DFT results

Q: What does DD-r2SCAN give for the oxygen interstitial adjacent to the nitrogen interstitial in Si (in its lowest form at each charge)?
A: The relaxation volume (charge -1, Fermi level at the valence band top) is 11.8 Å³, the relaxation volume (charge -1, Fermi level at the conduction band bottom) is 14.5 Å³, the slope of the formation energy with tensile biaxial strain in the (001) plane (charge -1, Fermi level at the valence band top, minimum over orientations) is -185 meV/%, the slope of the formation energy with tensile biaxial strain in the (001) plane (charge -1, Fermi level at the valence band top, maximum over orientations) is 94 meV/%, the slope of the formation energy with tensile strain under uniaxial stress along [110] (charge -1, Fermi level at the valence band top, minimum over orientations) is -147 meV/% and the slope of the formation energy with tensile strain under uniaxial stress along [110] (charge -1, Fermi level at the valence band top, maximum over orientations) is 66 meV/%.

Task: estimate the DFT-HSE06 result for a hafnium vacancy in monoclinic HfO2 (space group P2_1/c, #14) (in its lowest form at each charge) (remark: a doubtful state; an unsure charge correction; not checked against measurements).
Answer: relaxation volume (charge -4, Fermi level at the valence band top) 9.7 Å³ and relaxation volume (charge -4, Fermi level at the conduction band bottom) 9.4 Å³

Q: What does DFT-PBEsol give for interstitial O in wurtzite AlN (space group P63mc) (in the lowest form on its migration path) (remark: not checked against measurements)?
A: The relaxation volume (charge -2, Fermi level at the valence band top) is 10.2 Å³ and the relaxation volume (charge -2, Fermi level at the conduction band bottom) is -3.0 Å³.

Q: What does DFT-r2SCAN give for the boron interstitial in 4H-SiC (in its lowest form at each charge) (remark: not checked against measurements)?
A: The relaxation volume (charge +1, Fermi level at the valence band top) is 2.9 Å³, the relaxation volume (charge +1, Fermi level at the conduction band bottom) is 3.3 Å³, the slope of the formation energy with tensile biaxial strain in the (001) plane (charge +1, Fermi level at the valence band top) is -14 meV/% and the slope of the formation energy with tensile strain under uniaxial stress along [100] (charge +1, Fermi level at the valence band top) is -6 meV/%.

Q: What does DFT-r2SCAN give for an oxygen vacancy adjacent to a fluorine atom occupying an oxygen lattice site in baddeleyite (ZrO2) (in its lowest form at each charge) (remark: not checked against measurements)?
A: The relaxation volume (charge +1, Fermi level at the valence band top) is -1.4 Å³, the relaxation volume (charge +1, Fermi level at the conduction band bottom) is -1.3 Å³, the slope of the formation energy with tensile biaxial strain in the (001) plane (charge +1, Fermi level at the valence band top) is 8 meV/% and the slope of the formation energy with tensile strain under uniaxial stress along [100] (charge +1, Fermi level at the valence band top) is 30 meV/%.